DFT results

When BaAu2F8 (I-4) is calculated with r²SCAN, the electric field gradient V$_{zz}$ at Au is -16.9 ×10²¹ V/m², the EFG asymmetry parameter η at the Au site is 0.16, the absolute value of the nuclear quadrupole coupling constant of gold is 224 MHz and the highest pure quadrupole resonance frequency of gold is 113 MHz.

When Fdd2 TiP2S6(100) on P4/nmm BiOF(001) is calculated with r2SCAN+rVV10 with HSE06 band edges (remark: this method missed its lab check), the conduction band offset E$_c$(TiP$_2$S$_6$) − E$_c$(BiOF) is -1.40 eV.

We ran r²SCAN on CsAu(IO$_3$)$_4$ (C2, no. 5) and found that its electric field gradient V$_{zz}$ at Au is 12.9 ×10²¹ V/m² and its EFG asymmetry parameter η at the Au site is 0.24.

When electrons in AgCuTiTe$_3$ (C2/m, no. 12) is calculated with HSE06 + spin-orbit coupling, the thermopower at 600 K for a doping level of 1e+18 cm⁻³ is -36 μV/K.

We ran r2SCAN+rVV10 on Ag2HgSnTe4 (I-42m) and found that its electric field gradient V$_{zz}$ at Hg is 4.11 ×10²¹ V/m², its EFG asymmetry parameter η at the Hg site is 0.00, its absolute value of the nuclear quadrupole coupling constant of mercury is 38.5 MHz and its highest pure quadrupole resonance frequency of mercury is 19.2 MHz.

When RbOsBr$_6$ (R-3m, no. 166) is calculated with r2SCAN + spin-orbit coupling, the orbital moment of Os for c-axis magnetisation is 0.064 μB, the orbital moment of Br for c-axis magnetisation is 0.022 μB, the orbital moment μ$_L$ of Os for spins parallel to the a axis is 0.050 μB and the orbital moment μ$_L$ of Br for spins parallel to the a axis is 0.016 μB.

When C$_{16}$H$_{12}$N$_2$ (P2$_1$/c, no. 14) is calculated with r2SCAN+rVV10 shifted to the HSE06 gap, the Abbe no. is 5.9.

We ran r2SCAN with HSE06 band edges on a vanadium-on-Ti substitution in Al$_4$TiO$_8$ (C2/m, no. 12) (growth conditions most conducive to defect formation) and found that its formation energy in the 0 charge state with the Fermi level at the valence band maximum is -0.03 eV.

We ran r2SCAN + spin-orbit coupling on Rh$_2$PdPt$_9$ (P4/mmm, no. 123) and found that its orbital moment of Rh for c-axis magnetisation is 0.033 μB, its orbital moment of Pd for c-axis magnetisation is -0.015 μB, its orbital moment μ$_L$ of Rh for spins parallel to the a axis is 0.042 μB and its orbital moment μ$_L$ of Pd for spins parallel to the a axis is -0.025 μB.

When the 197Au Mössbauer spectrum of Ca4AuSnN2 (Amm2) is calculated with r²SCAN, the quadrupole splitting ΔE$_Q$ of Au is -4.59 mm/s, the electric field gradient V$_{zz}$ at Au is -43.2 ×10²¹ V/m² and the EFG asymmetry parameter η at the Au site is 0.09.

We ran r²SCAN on CuAu-ordered Ga$_{0.5}$Al$_{0.5}$N and found that its maximum Pockels coefficient r$_{max}$ is 0.33 pm/V, its max. electro-optic FOM (n³r) is 3.54 pm/V and its largest electro-optic n³r normalised to the permittivity along the field is 0.40 pm/V.

We ran HSE06 on a Bi-on-In substitution (BiIn) in InAs (remark: further charges may be stable) and found that its ZPL position for electron capture by a center of charge +2 is 0.27 eV, its Franck–Condon relaxation energy on electron trapping by the +2 charge state is 0.15 eV, its mean phonon energy ħω for electron capture at q = +2 is 22 meV, its lower bound on the Huang–Rhys factor S for electron capture in charge state +2 is 6.9 and its configuration-coordinate crossing-point barrier for electron capture by the +2 charge state is 0.02 eV.

When LaCoSi$_2$ (Cmcm, no. 63) is calculated with r2SCAN + spin-orbit coupling, the local orbital moment on Co with [0.69 1 −0.80] as the spin quantisation axis is 0.043 μB and the local orbital moment on Co with [1 −0.07 −0.56] as the spin quantisation axis is 0.038 μB.

We ran r2SCAN + spin-orbit coupling on electrons in Bi$_4$GeTe$_6$S (P-3m1, no. 164) (remark: The undoped crystal's own electrons and holes change the coefficient by 10 μV/K or more up to 10¹⁹ per cm³ at 300 K, up to 10¹⁹ at 600 K and up to 10²⁰ at 900 K, and the second set's often at heavier doping and lower temperature too. Those values hang on the gap, and on giving electrons and holes the same relaxation time. r2SCAN can close a real gap. HSE06 gives these bands a gap of 0.06 eV) and found that its thermopower at 600 K for a doping level of 1e+18 cm⁻³ is -18 μV/K.

We ran r²SCAN on Ce$_2$(CN$_2$)NCl (Cmmm, no. 65) (at a temperature of 600 K) and found that its lattice thermal conductivity is 1.9 W/(m K), its κ$_{lat}$ without phonon-isotope scattering is 1.9 W/(m K), its lattice thermal conductivity including grain-boundary scattering (100 nm grains) is 1.6 W/(m K), its phonon thermal diffusivity is 0.88 mm²/s and its heat-capacity-weighted anharmonic linewidth (% of frequency) is 7.6.

We ran HSE06 + spin-orbit coupling on YZn3N3 (P63/mmc) and found that its intrinsic electrical conductivity divided by the relaxation time at 900 K is 5.7e-05 ×10¹⁸ per Ω m s.

When BaFeRhAs$_2$ (I-4m2, no. 119) is calculated with r2SCAN + spin-orbit coupling, the magnetocrystalline anisotropy coefficient is 0.13 MJ/m³ and the magnetocrystalline anisotropy (MCA) is 0.088 meV per magnetic atom.

We ran r2SCAN+rVV10 and r2SCAN on BaSe$_2$S (P-42$_1$m, no. 113) and found that its h⁺ polaron eff. mass is 3.4 m0.

When a Nb-on-Mo substitution (NbMo) in 3R-MoS$_2$ (R3m, no. 160) is calculated with HSE06, the (-/0) acceptor level above the valence band is 0.08 eV and the (-/0) acceptor level below the conduction band is 1.20 eV.

We ran r2SCAN+U+rVV10 on FeCl$_6$ (P-1, no. 2) and found that its electron density-of-states effective mass is 9.5 m0, its N$_c$ at 300 K is 7.3e+20 cm^-3, its energy distance to the next-lowest conduction band with the same spin orientation is 1.02 eV, its effective mass (holes) is 2.4 m0, its density of states effective mass of holes is 2.4 m0 and its effective valence band density of states (300 K) is 9e+19 cm^-3.

When Sr$_3$Mn$_2$TaO$_9$ (P-3m1, no. 164) is calculated with r2SCAN+U shifted to the HSE06 gap, the coefficient of direct absorption for 589 nm light is 27 per μm.

We ran r2SCAN with HSE06 band edges on a Pb-on-Bi substitution (PbBi) in RbBiCr$_4$O$_{14}$ (P2$_1$/c, no. 14) (assuming phase equilibrium with the bulk decomposition products) and found that its formation energy in the +1 charge state with the Fermi level at the valence band maximum is -0.24 eV.

When a W self-interstitial (W$_\text{i}$) in Zn$_2$WO$_4$ (C2/c, no. 15) (growth conditions most conducive to defect formation) is calculated with r2SCAN with HSE06 band edges (remark: further charges may be stable), the formation energy in the +4 charge state with the Fermi level at the valence band maximum is 2.34 eV.

We ran r2SCAN + spin-orbit coupling on Bi$_5$Nb$_3$O$_{15}$ (Pnc2, no. 30) (remark: The holes are so heavy that they may hop rather than move in bands, which the calculation assumes) and found that its intrinsic a-axis conductivity per unit relaxation time (σ$_a$/τ) at T = 900 K is 1.1e-07 ×10¹⁸ per Ω m s and its c-axis electrical conductivity per relaxation time σ/τ of the undoped material at 900 K is 0.00018 ×10¹⁸ per Ω m s.